DFT results

According to harmonic transition-state theory on optB88-vdW//rev-vdW-DF2, the bond-breaking step CH₃OH* → CH₂OH* + H* on oxygen-precovered ruthenium (0001), 5.9 O nm⁻² (periodic surface cell of 1.02 square nanometres) (remark: the same calculation in rev-vdW-DF2 missed its lab check on clean surfaces' barriers; the barrier may be too high, as the path starts above the reactants' lowest state) has a log10 of the forward rate coefficient in s⁻¹ at 200 °C of 1.3, a log10 of the forward rate coefficient in s⁻¹ at 300 °C of 3.2, a log10 of the forward rate coefficient in s⁻¹ at 400 °C of 4.5 and a 300 °C reverse rate constant per site at unit coverages, log10(k/s⁻¹) of 8.3.

According to harmonic transition-state theory on rev-vdW-DF2, the reaction Ir(hfac)(CO)2* → Ir(CF3C(O)CC(CF3)O)(CO)2* + H* on Ir(111) precovered with 4.3 C2H5 per nm² (1.61 nm² cell, hfac: hexafluoroacetylacetonate) (remark: this method missed its lab check on clean surfaces' barriers; the barrier may be too high, as the path starts above the reactants' lowest state; may be too fast, as any rise to the separated fragments isn't counted) has a log10 of the forward rate coefficient in s⁻¹ at 200 °C of -1.8, a log10 of the forward rate coefficient in s⁻¹ at 300 °C of 0.8 and a log10 of the forward rate coefficient in s⁻¹ at 400 °C of 2.6.

According to harmonic transition-state theory on optB88-vdW//rev-vdW-DF2, (CH₃)₂NNH₂* → N(CH₃)₂* + NH₂* on PF₃-precovered Mo(110) (3.6 PF₃/nm²) (periodic surface cell of 1.12 square nanometres) (remark: the same calculation in rev-vdW-DF2 missed its lab check on clean surfaces' barriers; may be too fast, as any rise to the separated fragments isn't counted) has a log10 of the forward rate coefficient in s⁻¹ at 200 °C of 10.0, a log10 of the forward rate coefficient in s⁻¹ at 300 °C of 10.6 and a log10 of the forward rate coefficient in s⁻¹ at 400 °C of 11.1.

At the harmonic transition-state theory on r2SCAN+rVV10//rev-vdW-DF2 level, the reaction Rh(EtCp)(chd)* → Rh(EtCp)* + chd* on Rh(211) (chd: 1,3-cyclohexadiene) (remark: the same calculation in rev-vdW-DF2 missed its lab check on barriers; an adsorbate's ring lies on the surface, and has nearly left its metal; DFT didn't follow the whole path; the slab's lower magnetic state isn't used) shows a log10 of the forward rate coefficient in s⁻¹ at 200 °C of 12.2, a log10 of the forward rate coefficient in s⁻¹ at 300 °C of 12.5, a log10 of the forward rate coefficient in s⁻¹ at 400 °C of 12.7 and a 300 °C reverse rate constant per site at unit coverages, log10(k/s⁻¹) of -3.4.

According to harmonic transition-state theory on rev-vdW-DF2, the reaction H2* + O* → OH* + H* on Al/Ru-terminated RuAl(110) (remark: this method missed its lab check on barriers; DFT didn't follow the whole path) has a log10 of the forward rate constant in s⁻¹ at 200 °C, per site at unit coverages of -1.2, a log10 of the forward rate constant in s⁻¹ at 300 °C, per site at unit coverages of 1.3, a log10 of the forward rate constant in s⁻¹ at 400 °C, per site at unit coverages of 3.0 and a 300 °C reverse rate constant per site at unit coverages, log10(k/s⁻¹) of 2.8.

According to harmonic transition-state theory on optB88-vdW//rev-vdW-DF2, decomposition of surface-bound Mo(PF₃) to Mo* and PF₃* on Si-terminated Mo₅Si₃ (110) (remark: the same calculation in rev-vdW-DF2 missed its lab check on barriers; a ligand is bound by another atom than usual) has a log10 of the forward rate coefficient in s⁻¹ at 200 °C of 0.8, a log10 of the forward rate coefficient in s⁻¹ at 300 °C of 2.9 and a log10 of the forward rate coefficient in s⁻¹ at 400 °C of 4.4.

According to harmonic transition-state theory on rev-vdW-DF2, the reaction Co(tmeda)Cl2* → Co(tmeda)Cl* + Cl* on Si-terminated CoSi2(111) precovered with 6.1 I per nm² (1.49 nm² cell, tmeda: tetramethylethylenediamine) (remark: this method missed its lab check on clean surfaces' barriers; an adsorbed state may be short-lived; the layer rearranges into a higher form than its reference, and a lower one may exist; the search may have missed a lower arrangement of the layer; no saddle, and the path may rise further; may be too fast, as any rise to the separated fragments isn't counted) has a log10 of the forward rate coefficient in s⁻¹ at 200 °C of 6.1, a log10 of the forward rate coefficient in s⁻¹ at 300 °C of 7.2 and a log10 of the forward rate coefficient in s⁻¹ at 400 °C of 7.9.

According to harmonic transition-state theory on optB88-vdW//rev-vdW-DF2, the reaction Ni(CH2CHCH2)(Cp)* → Ni(CH2CHCH2)* + (Cp)* on Ni/Si-terminated NiSi(111) precovered with 2.6 H per nm² (periodic surface cell of 1.16 square nanometres) (remark: the same calculation in rev-vdW-DF2 missed its lab check on clean surfaces' barriers; the layer rearranges into a higher form than its reference, and a lower one may exist; the barrier may be too high, as the path starts above the reactants' lowest state; DFT didn't follow the whole path; may be too fast, as any rise to the separated fragments isn't counted) has a log10 of the forward rate coefficient in s⁻¹ at 200 °C of 7.0, a log10 of the forward rate coefficient in s⁻¹ at 300 °C of 8.1 and a log10 of the forward rate coefficient in s⁻¹ at 400 °C of 8.9.

At the harmonic transition-state theory on rev-vdW-DF2 level, the reaction Hf(NH2)Cp2* → Hf(NH2)(Cp)* + (Cp)* on Hf/N-terminated HfN(100) (remark: this method missed its lab check on barriers) shows a log10 of the forward rate coefficient in s⁻¹ at 200 °C of 11.5, a log10 of the forward rate coefficient in s⁻¹ at 300 °C of 11.7, a log10 of the forward rate coefficient in s⁻¹ at 400 °C of 11.9 and a 300 °C reverse rate constant per site at unit coverages, log10(k/s⁻¹) of 7.3.

At the harmonic transition-state theory on rev-vdW-DF2 level, the surface reaction SiH₂OH* → SiH₂* + OH* on tetragonal MoSi₂(110) (Mo/Si termination) (remark: this method missed its lab check on barriers) shows a log10 of the forward rate coefficient in s⁻¹ at 200 °C of 5.0, a log10 of the forward rate coefficient in s⁻¹ at 300 °C of 6.3, a log10 of the forward rate coefficient in s⁻¹ at 400 °C of 7.1 and a 300 °C reverse rate constant per site at unit coverages, log10(k/s⁻¹) of 6.2.

At the harmonic transition-state theory on optB88-vdW//rev-vdW-DF2 level, the reaction Al(CH3CH(CH2)CH3)(Cp)* → Al(CH3CH(CH2)CH3)* + (Cp)* on Al/Cu-terminated θ-CuAl2(101) (remark: the same calculation in rev-vdW-DF2 missed its lab check on barriers) shows a log10 of the forward rate coefficient in s⁻¹ at 200 °C of 9.7, a log10 of the forward rate coefficient in s⁻¹ at 300 °C of 10.2, a log10 of the forward rate coefficient in s⁻¹ at 400 °C of 10.6 and a 300 °C reverse rate constant per site at unit coverages, log10(k/s⁻¹) of 9.9.

According to harmonic transition-state theory on r2SCAN+rVV10//rev-vdW-DF2, Al(CH₃CH(CH₂)CH₃)3Cl → Al(CH₃CH(CH₂)CH₃)3 + Cl (all species adsorbed, NiAl(100), Al termination) (remark: the same calculation in rev-vdW-DF2 missed its lab check on barriers; no saddle was found on the path) has a log10 of the forward rate coefficient in s⁻¹ at 200 °C of 7.5, a log10 of the forward rate coefficient in s⁻¹ at 300 °C of 8.8, a log10 of the forward rate coefficient in s⁻¹ at 400 °C of 9.7 and a 300 °C reverse rate constant per site at unit coverages, log10(k/s⁻¹) of 5.9.